DFT results

At the r2SCAN+D4 level, a neutral C self-interstitial in CSi$_3$ (space group #156) (silicon-rich, 36 atoms/cell) (remark: doubtful: it includes the strain energy of another functional's geometry) shows a formation energy of 0.07 eV. At the TPSS level, the neutral O vacancy (site 2 of 3) in PdNb$_2$O$_3$S$_3$ (space group #8) (27-atom supercell, elemental reference states) (remark: doubtful: it includes the strain energy of another functional's geometry) shows a formation energy of 2.89 eV. According to SevenNet-0 (machine-learned potential), a neutral Y-on-Ba antisite in Ba2YNbO6 (space group Fm-3m) (30-atom cell, from the pure elements) has a formation energy of 1.44 eV. At the PET-OMAD-S (machine-learned potential) level, the neutral Te vacancy (site 1 of 4) in hexagonal GeSb$_4$Te$_7$ (36-atom supercell, elemental reference states) (remark: doubtful: it includes the strain energy of another functional's geometry) shows a formation energy of 1.38 eV. According to GGA-PBE, the neutral Ta vacancy (site 1 of 3) in Ta$_3$NbTi$_2$C$_6$ (space group #6) (24-atom supercell, elemental reference states) has a formation energy of 5.42 eV. According to GGA-PBEsol, a neutral Ir-on-vanadium antisite defect in VIr$_3$ (space group #221) (vanadium-rich, 32 atoms/cell) has a formation energy of 3.03 eV. According to PET-MAD-S 1.6+D3(BJ) (machine-learned potential), neutral Li in an interstitial position in WSTe (space group #164) (24-atom supercell, -2.25% in-plane biaxial strain, (0001)-oriented in the ordered crystal's frame, pure-element reservoirs) has a formation energy of -1.48 eV. According to PET-MAD-S 1.6 (machine-learned potential), a neutral W-on-Se antisite defect (next to 3 W) in TaWSe$_4$ (space group #187) (24-atom supercell, elemental reference states) (remark: doubtful: it includes the strain energy of another functional's geometry) has a formation energy of 4.88 eV. At the PET-OMat-S (machine-learned potential) level, the neutral Ni vacancy (16-fold site) in AuBe5-type HfNi$_5$ (nickel-rich, 24 atoms/cell) shows a formation energy of 1.66 eV. According to GGA-PBE, the neutral S vacancy in ordered SnS$_{0.5}$Se$_{0.5}$ (space group #166) (32-atom supercell, elemental reference states) (remark: doubtful: it includes the strain energy of another functional's geometry) has a formation energy of 1.86 eV. At the PW91 level, a neutral Hg-on-Te antisite defect (site 2 of 3) in CdHg$_5$Te$_6$ (space group #157) (36-atom supercell, elemental reference states) (remark: doubtful: it includes the strain energy of another functional's geometry) shows a formation energy of 2.19 eV. At the SCAN level, the neutral O vacancy in CdO (space group #225) (oxygen-rich, 32 atoms/cell) (remark: doubtful: it includes the strain energy of another functional's geometry) shows a formation energy of 3.29 eV. According to r²SCAN, the neutral Mg vacancy (site 2 of 3) in Mg$_5$ZnO$_6$ (space group #65) (24-atom supercell, elemental reference states) has a formation energy of 8.77 eV. According to LDA, the neutral Se vacancy (next to 3 Hg and 1 Mg) in ordered Mg$_{0.5}$Hg$_{0.5}$Se (space group #156) (36-atom supercell, elemental reference states) has a formation energy of 1.75 eV. According to r2SCAN+rVV10, neutral O in an interstitial position in LaPd$_2$Sb$_2$ (space group #129) (30-atom supercell, elemental reference states) (remark: doubtful: it includes the strain energy of another functional's geometry) has a formation energy of -1.85 eV. According to GGA-PBE, the neutral F vacancy (2-fold site) in TlAlF$_4$ (space group #140) (24-atom supercell, elemental reference states) has a formation energy of 6.61 eV. According to PBE+D3, a neutral Sn-on-Na antisite in NaSnP (space group P63mc) (24-atom cell, from the pure elements) (remark: doubtful: it includes the strain energy of another functional's geometry) has a formation energy of 1.64 eV. According to PBE+D3(BJ), the neutral S vacancy in TaMoS$_2$Se$_2$ (space group #187) (24-atom supercell, elemental reference states) has a formation energy of 3.23 eV. According to GGA-PBE, the neutral Al vacancy in Re$_2$Al (space group #139) (aluminum-rich, 27 atoms/cell) (remark: doubtful: it includes the strain energy of another functional's geometry) has a formation energy of 3.13 eV. According to r²SCAN, a neutral N vacancy (site 3 of 4) in Nb4WCN4 (space group P3m1) (40-atom cell, from the pure elements) has a formation energy of 3.74 eV. At the GGA-PBE level, neutral H in an interstitial position in ordered Si$_{0.5}$Ge$_{0.25}$Sn$_{0.25}$ (space group #156) (36-atom supercell, elemental reference states) shows a formation energy of 1.05 eV. At the LDA level, the neutral N vacancy (site 1 of 4) in GeSi$_2$N$_4$ (space group #9) (28-atom supercell, elemental reference states) (remark: doubtful: it includes the strain energy of another functional's geometry) shows a formation energy of 4.93 eV. According to GGA-PBEsol, a neutral Si-on-Ge antisite defect (site 2 of 2) in Ge$_2$SiN$_4$ (space group #9) (28-atom supercell, elemental reference states) has a formation energy of -2.48 eV. According to GGA-PBE, a neutral N vacancy (site 2 of 4) in YInSc4N6 (space group Cmmm) (24-atom cell, from the pure elements) has a formation energy of 1.81 eV.